Simulation summary

BaSrAgBi (space group #216), (110) facet, 5.7 Å thick film | PET-OMat-S (machine-learned potential) | γ_surf 0.4 J/m²
CoCrP2 (space group #11), (001) facet, 17.3 Å thick film | HSE03 (remark: doubtful: it includes the strain energy of another functional's geometry) | γ_surf 2.2 J/m²
ZrNbO4 (space group #12), (001) facet, 19.2 Å thick film | r²SCAN+D3(BJ) (remark: doubtful: a missing or small moment may come from starting with too little spin, or none) | γ_surf 0.9 J/m²
barite-type TlO4Cl, (100) facet, 9.3 Å thick film | MACE-MPA-0 (machine-learned potential) | γ_surf 0.1 J/m²
TaIrRh (space group #194), (10-10) facet, 11.4 Å thick film | HSE06 (remark: doubtful: it includes the strain energy of another functional's geometry) | γ_surf 2.6 J/m²
SrAu2Ag2 (space group #139), (100) facet, 6.2 Å thick film | PBEsol | γ_surf 0.9 J/m²
Sc2Ru3Al (space group #65), (100) facet, 10.8 Å thick film | rev-vdW-DF2 (remark: doubtful: it includes the strain energy of another functional's geometry) | γ_surf 2.2 J/m²
FeB (space group #63), (100) facet, 7.1 Å thick film | r2SCAN (remark: doubtful: it includes the strain energy of another functional's geometry) | γ_surf 3.1 J/m²
MgLaPd4In2 (space group #166), (11-20) facet, 9.1 Å thick film | r2SCAN | γ_surf 1.1 J/m²
La3AuGa3Ge2 (space group P-62m), (10-10) surface, 12.6 Å film | HSE06 (remark: doubtful: it includes the strain energy of another functional's geometry) | γ_surf 0.8 J/m²
Na (space group Im-3m), (111) surface, 14.5 Å film | r²SCAN+D3(BJ) (remark: doubtful: it includes the strain energy of another functional's geometry) | γ_surf 0.3 J/m²; vs measured: Na (bcc, Im-3m): mean surface energy = 0.273 J/m² (polycrystal, ultrasonic measurement)
Ag3PSe4 (space group #31), (100) facet, 7.8 Å thick film | MACE-MPA-0 (machine-learned potential) | γ_surf 0.2 J/m²